Computed values

CuTaO3F (P-1) was studied in r2SCAN meta-GGA, where its average on-site force constant of Cu equals 222 N/m, its average on-site force constant of Ta equals 632 N/m, its average on-site force constant of O equals 269 N/m and its average on-site force constant of F equals 116 N/m.
Within r2SCAN meta-GGA, CaIrGe3 (I4mm) is found to have a superconducting gap Δ of 0.13 meV, a London penetration depth λL of 57 nm, a coherence length ξ of 680 nm, an electronic heat capacity coefficient renormalised by electron-phonon coupling of 5.5 mJ/(K² mol of formula units), a spin-summed Fermi-level DOS of 0.31 per eV per atom and an ωp of 4.2 eV.
Within r2SCAN+U, FeV(PO4)2F2 (P-1) (at 600 K) is found to have a percentage ratio of third-order to harmonic forces under classical thermal sampling of 20, a percent 4-phonon contribution to τ⁻¹ of heat-carrying phonons of 19 and a coherences' conductivity κC as a percentage of total lattice thermal conductivity of 23.
Ba3Lu4O9 (R32) was studied in r2SCAN meta-GGA, where its gravimetric heat capacity at constant volume (298 K) equals 0.272 kJ/(kg K).